We ran MS-PBEl on a two-dimensional crystal of monoclinic TaNi2S3 [No. 11] (2 monolayers) and found that its E_vac − EF is 5.23 eV.